Calculated properties

A15 V3Ge, Sn_{Ge} center, 1 of 8 replaced; r2SCAN+SOC; substitutional energy 1.20 eV
Ga2 In3 Sb5 in F222, orthorhombic, Sn_{Sb} center (site 3 of 3), 1 of 15 replaced; SCAN+rVV10 (remark: doubtful: it includes the strain energy of another functional's geometry); substitutional energy 0.61 eV
Al2 Sc3 Zn1 in P4/mmm, tetragonal, Ga_{Zn} center, 1 of 4 replaced; r2SCAN+D3(BJ)-ATM+SOC (remark: doubtful); substitutional energy -0.51 eV
Ca1 Ge4 Rh4 Y1 in P4/mmm, tetragonal, Zr_{Y} center, 1 of 4 replaced; DFT (PBEsol); substitutional energy 1.12 eV
In5 Ni1 in I4/mcm, tetragonal, Pb_{In} center (10-fold site), 1 of 20 replaced; r2SCAN+SOC; substitutional energy 0.63 eV
SrAlGeH in P3m1, Hg substituting for Al, 1 in 18; r2SCAN meta-GGA (remark: doubtful); substitutional energy 1.41 eV
Ga6 S2 Se1 Te3 in Cm, monoclinic, Sn_{Ga} center (site 4 of 6), 1 of 18 replaced; r2SCAN+SOC (remark: doubtful: it includes the strain energy of another functional's geometry); substitutional energy 1.46 eV
BS2 in P21/c, Zn substituting for B (site 2 of 2), 1 in 8; DFT-LDA; substitutional energy 1.14 eV
rock-salt GaTe in Fm-3m, Al substituting for Ga, 1 in 27; r2SCAN+SOC (remark: doubtful: it includes the strain energy of another functional's geometry); substitutional energy -0.36 eV
rhombohedral BaBiO3, Zr_{Bi} center (site 1 of 2), 1 of 8 replaced; PET-MAD-S 1.6 (machine-learned potential); substitutional energy -7.47 eV
Al8 Cu1 Rh1 Ti2 in P4/mmm, tetragonal, Si_{Al} center (next to 5 Al, 2 Rh and 2 Ti), 1 of 16 replaced; r2SCAN+SOC (remark: doubtful: it includes the strain energy of another functional's geometry); substitutional energy -0.32 eV
9R-BaRuO3 in R-3m, N substituting for O (site 1 of 2), 1 in 18; DFT (PBEsol); substitutional energy 2.27 eV